elementary step HCOOH(ad) → HCOO(ad) + H(ad) on acac-modified Ru(0001) (ligand density 2.5 nm⁻²), 1.59 nm² cell, acac: acetylacetonate
functional: optB88-vdW//rev-vdW-DF2
remark: the same calculation in rev-vdW-DF2 missed its lab check on clean surfaces' barriers; the clean surface's cell may differ in width
energy of the transition state less that on the clean surface, both relative to the gas: 0.08 eV

H abstraction, Mo((CH3)3CN)2(N(CH3)2)2(ads) → Mo(CH3C(CH2)(CH3)N)((CH3)3CN)(N(CH3)2)2(ads) + H(ads), on Mo(321) with 5.4 Si atoms/nm² preadsorbed, 1.67 nm² cell
functional: rev-vdW-DF2
remark: this method missed its lab check on clean surfaces' barriers; the clean surface was searched harder than the layer
energy of the transition state less that on the clean surface, both relative to the gas: 1.87 eV

reaction Rh(acac)(CO)2* → Rh(CH3C(O)CHC(CH2)O)(CO)2* + H* on Rh(211) precovered with 5.6 CH3 per nm², 1.78 nm² cell, acac: acetylacetonate
functional: rev-vdW-DF2
remark: this method missed its lab check on clean surfaces' barriers; it binds differently on the clean surface
energy of the transition state less that on the clean surface, both relative to the gas: 1.78 eV